First-principles data

compound  symmetry  case  theory  remark  equilibrium activation energy for diffusion by the P vacancy mechanism, relative to its most stable site (Mo-rich limit) [eV]  Q (V_P mechanism, equilibrium, P-rich, from the most stable site) [eV]
MoP  P-6m2  dissolved Mn, rich limits set by the pure elements or spontaneous vacancies, ignoring other compounds  PBEsol on r2SCAN geometries  the same calculation in r2SCAN missed its lab check; this route is in doubt  4.50  9.08